Calculated properties

- HCl-loaded (8.1 per nm²) GaN(10-10) with one OH bound to each top Ga and one H bound to each top N, removal of one surface atom as GaCl3(g), 0.99 nm² cell: r2SCAN+rVV10 (remark: not checked against measurements; a rebuilt layer, which a real surface needn't reach; an upper bound) E_removal (easiest site found, any ligands from the surface) 2.05 eV
- Ta (space group Im-3m), nickel replacing tantalum at the pure screw (1/2)⟨111⟩ dislocation, Burgers vector 1/2⟨111⟩, line along ⟨111⟩, one defect per 8.5 Å of line: PBEsol (remark: the same calculation in r2SCAN missed its lab check) binding energy to the dislocation (positive = attractive) 0.15 eV
- hafnon (HfSiO4), Au_{Hf} center: HSE06 lowest stable charge state q -3 e
- gaseous CBr3, name: tribromomethyl radical: binary-encounter-Bethe (BEB) theory on G0W0 levels//ωB97X-D3(BJ) (remark: not checked against measurements) electron kinetic energy at the ionisation cross-section peak (E_peak) 62 eV
- shorted MIM capacitor with a wurtzite Al0.67Sc0.33N(0001) dielectric and Nb(111) electrodes, 8 cation planes thick, ordered alloy with zigzag chains of the rarer cation, bcc Nb strained to fit the film, abrupt single-domain model, at the interface that the polarization points away from: r2SCAN+rVV10 (remark: not checked against measurements; the electrode is strained by up to 5.3%) 2D density of N(film)···Nb(electrode) close contacts 16.9 per nm², shortest N(film)–Nb(electrode) distance 2.05 Å, avg. contact length, film N to electrode Nb 2.39 Å, 2D density of Al(film)···Nb(electrode) close contacts 12.1 per nm², shortest Al(film)–Nb(electrode) distance 2.65 Å, avg. contact length, film Al to electrode Nb 3.05 Å
- GeTe (space group R3m), polar rhombohedral structure, in compression along [2-1-10], other stresses relaxed: r2SCAN frequency of the softest non-translational phonon mode in a small supercell under 12% compressive strain (negative values denote imaginary modes) 0.35 THz
- amorphous In-Ga-Zn oxide (In:Ga:Zn = 2:1:2), Ga atom (bonded to 4 O; 3.52 Å from the defect) at an O vacancy holding two H (charge +2; as one H on metal and a hydroxyl; the missing O was bonded to 2 In and 1 Zn; nearest metals In at 1.8 Å, Zn at 2.5 Å, Zn at 2.7 Å, In at 2.8 Å and Zn at 3.2 Å): HSE06 on r2SCAN geometries (remark: such values missed their lab check; a learned potential made the glass; the structure isn't a minimum in HSE06; includes a lasting rearrangement of the glass) ⁷¹Ga C_Q 15.3 MHz
- OH-terminated α-cristobalite SiO2(101) with 4.9 single Si-OH groups per nm², band of the bend of OH bonded to In (mixed with the torsion of OH bonded to Si; Si-O stretch of OH bonded to In and Si; 2 modes per cell) at the reacting site before the step In-O-H* + HfCl4 → In-O-HfCl3* + HCl (earlier: InMe3 binds at O-H and loses Me as CH4, then H2O replaces the grafted group's Me with OH, releasing CH4 (twice)), 1.6 nm² cell: PBEsol (remark: not checked against measurements) IR intensity per cell with the field normal to the surface 18 km/mol